First-principles data

Q: What does HSE give for near-interfacial V_O defect with one N atom added, a-HfO2 on a-SiO2 (2.7 Å into the a-HfO2 from interface 1) (remark: one site in one model; a metastable level; this method missed its lab check)?
A: The transition level above valence band of amorphous HfO2 (+1/0) is 2.24 eV and the transition level above valence band of amorphous HfO2 (0/-1) is 2.24 eV.

Task: estimate the HSE result for V_O defect in the interface region of a-La2O3 on a-HfO2 (4-coordinated site (all Hf) in amorphous HfO2, 2.2 Å away from interface 2) (remark: one site in one model; a metastable level; the glass itself may hold the carrier; this method missed its lab check).
Answer: transition level above valence band of amorphous HfO2 (-1/-2) 4.82 eV and transition level below conduction band of amorphous HfO2 (-1/-2) 0.73 eV

Task: estimate the HISS result for an O vacancy with added H near the interface of amorphous HfO2 on amorphous Al2O3 (0.9 Å into the amorphous Al2O3 from interface 1) (remark: one site in one model; a metastable level in HSE06; the passivant doesn't stay bonded at the defect; includes a wider rearrangement of the stack; its depth differs with its charge; the same calculation in HSE06 missed its lab check).
Answer: transition level above valence band of amorphous HfO2 (+2/+1) 1.62 eV

Q: What does HSE06+D3(BJ) give for an O vacancy near the interface of amorphous HfO2 on single-layer MoS2 (3-coordinated site (all Hf) in amorphous HfO2, 6.1 Å away from interface 2) (remark: one site in one model; one charge is only metastable; not converged with the cell's size; a lower structure may be missing; this method missed its lab check)?
A: The transition level above valence band of amorphous HfO2 (+2/0) is 4.22 eV and the transition level below conduction band of amorphous HfO2 (+2/0) is 1.33 eV.